Calculated properties

crystal  symmetry  case  method  remark  result
ordered Ba2.5Sr0.5Mg2  P4/mmm, tetragonal  Ca_Ba center (4-fold site), 1-in-20 replacement  DFT-PBEsol  -  substitution energy 0.08 eV
Pd4Mn  I4/m, tetragonal  (001) surface, slab thickness = 5.9 Å  DFT-PBEsol  not the ground state  net magnetic moment 0.95 μB/atom
PdAg3  Pmmn  -  PET-OMat-S (machine-learned potential)  -  volume 17.1 Å³/atom
HgCdMg4Se6  P1, triclinic  -  DFT-HSE06  -  density 4.498 g/cm³; mean distance to the nearest neighbour 2.587 Å; lattice constant a 7.363 Å; lattice constant b 7.363 Å; lattice constant c 7.377 Å; mean distance from Cd to its 4 nearest neighbours 2.660 Å
Pt2CaGeSi  P4/nmm, tetragonal  -  DFT-r2SCAN  -  lattice constant a 4.279 Å; lattice constant c 9.869 Å; density 9.757 g/cm³; mean distance to the nearest neighbour 2.585 Å; shortest distance between two atoms 2.356 Å
Co4Ni3Ag  P2/m  neutral Ni-on-Ag antisite, 32-atom cell  DFT-r2SCAN  -  mean outward shift of the defect site's first shell of neighbours -0.067 Å; largest shift of a host atom 0.091 Å
PtLaSbO6  P312, trigonal  (11-20) surface, slab thickness = 10.5 Å  DFT-HSE06  -  calculated band gap 2.37 eV
Ga5In3Te4Se4  Pm, monoclinic  neutral Se_Te center (site 4 of 4), 32-atom supercell  HSE06+D3(BJ)  -  calculated widest gap near the Fermi level 1.194 eV; calculated gap between filled and empty levels 1.194 eV
Au5InSb2  P21/m, monoclinic  Pb_In center, 1-in-4 replacement  DFT-PBEsol  -  density of states within about 0.4 eV of the Fermi level 0.362 states/eV per atom
SnFe2ScO6  R3, rhombohedral  In_Sn center, 1-in-4 replacement  DFT-PBEsol  -  density of states within about 0.4 eV of the Fermi level 0.639 states/eV per atom; spin polarisation near the Fermi level 2.28 %; net spin moment of the cell 0.295 μB; largest spin moment on one atom 3.490 μB
TiNiSi-type SnPdLa  -  -  PET-OMAD-S (machine-learned potential)  -  formation energy -1.00 eV/atom
IrAsTe  P21/c, monoclinic  neutral V_Ir center, 24-atom cell, μ_i = μ_i(pure element)  DFT-r2SCAN  -  formation energy 3.44 eV
TiMg6O8  Fm-3m, cubic  Na_Mg center, 1-in-24 replacement  MS-B86bl  -  net spin moment of the cell 0.998 μB; largest spin moment on one atom 0.072 μB
Sn2Ru  I4/mcm, tetragonal  Ca_Sn center, 1-in-16 replacement  DFT-PBEsol  -  substitution energy -0.30 eV
In2GaPBi2  F222, orthorhombic  -  rev-vdW-DF2  -  volume 33.0 Å³/atom
VTmO4  I41/amd, tetragonal  (110) surface, slab thickness = 5.0 Å  DFT-HSE06  -  largest spin moment on one atom 1.957 μB